{"formula": "bismuth zinc titanate", "sg": "P4mm, tetragonal", "xc": "r2SCAN", "Bader partial charge averaged over Bi sites [e]": 1.96, "Bader partial charge averaged over Zn sites [e]": 1.34, "Bader partial charge averaged over Ti sites [e]": 2.25, "Bader partial charge averaged over O sites [e]": -1.25}
{"formula": "LaHfRh2", "sg": "Cmcm", "xc": "r2SCAN", "Bader partial charge averaged over La sites [e]": 1.25, "Bader partial charge averaged over Hf sites [e]": 1.66, "Bader partial charge averaged over Rh sites [e]": -1.45}
{"formula": "Y3PtGa3Sn2", "sg": "P-62m, hexagonal", "xc": "r2SCAN", "Bader partial charge averaged over Y sites [e]": 1.60, "Bader partial charge averaged over Pt sites [e]": -1.65, "Bader partial charge averaged over Ga sites [e]": -0.10, "Bader partial charge averaged over Sn sites [e]": -1.43}
{"formula": "RbPdRhF6", "sg": "Imma", "xc": "r2SCAN", "Bader partial charge averaged over Rb sites [e]": 0.94, "Bader partial charge averaged over Pd sites [e]": 1.32, "Bader partial charge averaged over Rh sites [e]": 1.68, "Bader partial charge averaged over F sites [e]": -0.66}
{"formula": "Ba2SnAs2", "sg": "P2_1/c, monoclinic", "xc": "r²SCAN+rVV10", "Bader partial charge averaged over Ba sites [e]": 1.31, "Bader partial charge averaged over Sn sites [e]": 0.10, "Bader partial charge averaged over As sites [e]": -1.36}
{"formula": "AgNbWO6", "sg": "P-31c", "xc": "r2SCAN", "Bader partial charge averaged over Ag sites [e]": 0.84, "Bader partial charge averaged over Nb sites [e]": 2.85, "Bader partial charge averaged over W sites [e]": 3.10, "Bader partial charge averaged over O sites [e]": -1.13}
{"formula": "Sr5V2N6", "sg": "C2/c, monoclinic", "xc": "r2SCAN", "Bader partial charge averaged over Sr sites [e]": 1.44, "Bader partial charge averaged over V sites [e]": 1.66, "Bader partial charge averaged over N sites [e]": -1.75}
{"formula": "Ni3Pt", "sg": "Pnma, orthorhombic", "xc": "r2SCAN", "Bader partial charge averaged over Ni sites [e]": 0.20, "Bader partial charge averaged over Pt sites [e]": -0.59}